First-principles data

When SnSi2O6 in C2 (uniaxially strained by +1% along [100]) is calculated with rigid-ion Morse (force field), the volume is 14.9 Å³/atom. When W3MoSe12 in P4/mmm is calculated with PET-MAD-S 1.6 (machine-learned potential), the volume is 29.3 Å³/atom. We ran PET-MAD-S 1.6 (machine-learned potential) on Ge3ZrO8 in P-4m2 and found that its volume is 10.4 Å³/atom. We ran PBE on Ag6AlSb in Pmm2 (uniaxially strained by +2% along [010]) and found that its volume is 18.6 Å³/atom.